Within HSE12s, Hf2Si (I4/mcm) is found to have an atomic volume of 18.7 Å^3/atom. Within optB88-vdW, Sr2InSbO6 (C2/m) is found to have an atomic volume of 14.0 Å^3/atom. Within DFT-HSE06, Sn4Ge3Pb2Si (R3m) is found to have an atomic volume of 30.9 Å^3/atom. Within DFT-r2SCAN, Sc2AgGa3 (Pmm2) (at a pressure of 12 GPa) is found to have an atomic volume of 16.2 Å^3/atom.